Computed values

Task: estimate the DFT-HSE06 result for the Mn-Be pair (Mn_Ga–Beᵢ) in GaN (charge +2, spin 2, about Cs symmetry, nucleus: Be with 3 N at 1.64 to 1.68 Å and 6 Ga at 2.24 to 2.61 Å, part of the defect, 3.84 Å from the atom with the most spin).
Answer: principal ⁹Be hyperfine coupling smallest in magnitude -0.92 MHz, ⁹Be hyperfine eigenvalue with the intermediate magnitude -0.94 MHz and largest-magnitude principal ⁹Be hyperfine value -1.68 MHz

Q: What does DFT-HSE06 give for the Be-Li pair (BeGa–LiGa) in beta-Ga₂O₃ (charge -2, spin 1/2, on the Ga site with 4 O at a mean 1.84 Å and the Ga site with 6 O at a mean 2.00 Å, about C1 symmetry, nucleus: Be with 4 O at 1.63 to 1.74 Å, part of the defect, 1.69 Å from the atom with the most spin)?
A: The principal ⁹Be hyperfine coupling smallest in magnitude is 1.11 MHz, the ⁹Be hyperfine eigenvalue with the intermediate magnitude is 5.14 MHz and the largest-magnitude principal ⁹Be hyperfine value is 5.71 MHz.